Ca3Ga2O6(101) (I4/mmm) (7.4 Å film) was studied in HSE12, where its calculated smallest direct gap equals 4.195 eV. Within HSE, TiSi2C3(100) (Imm2) (9.4 Å film) is found to have an electron affinity of 3.52 eV. Within GGA-PBEsol, Hf4ZnGa (P4/mcc) is found to have a bulk modulus of 121 GPa. Within HSE, Pd substituting for Mg (site 1 of 2) in Mg2SiO4 (P-3m1) (1 in 8) is found to have a substitution energy of 5.54 eV.